Calculated properties

r²SCAN ΔSCF on r²SCAN+rVV10 geometries run on hydroxylated α-cristobalite SiO2(101) (single silanols, 4.9 OH/nm²), O atom (in C3H9O4Si; bonded to O and Si) of the adsorbed product of the step O-SiHMe(OEt)* + O3 → O-SiH(OEt)(OOOMe)* (earlier: SiHMe(OEt)2 binds at O-H and loses OEt as EtOH), coverage 0.61 per nm² (remark: its lab check passed, but had no case like this; the product may have lower forms; less sure, as electrons probably drifted into a level that the hole pulls down) finished: core-level O 1s binding energy (from the vacuum level of the adsorbate-free surface, calibrated to one measured line) = 538.34 eV, core-level O 1s binding-energy shift (relative to the substrate's own line) = 0.37 eV, final-state (screening) part of the O 1s shift (relative to the substrate's own line) = -0.61 eV
HSE06 ΔSCF on r²SCAN+rVV10 geometries run on monoclinic HfO2(-111) hydroxylated to 2.3 bridged and 2.3 terminal OH groups/nm², surface O atom (bonded to 2 Hf, and to Al of the adsorbate; 0.7 Å below the adsorbate-free surface's top heavy atom) beside the adsorbed product of the step O-H* + O-AlMe(OiPr)* → (O)2Al(OiPr)* + CH4 (earlier: AlMe2(OiPr) monomer binds at O-H and loses Me as CH4), coverage 0.76 per nm² (remark: its lab check passed, but had no case like this; the product may have lower forms) finished: core-level O 1s binding energy (from the vacuum level of the adsorbate-free surface, calibrated to one measured line) = 535.10 eV, core-level O 1s binding-energy shift (relative to the substrate's own line) = -0.10 eV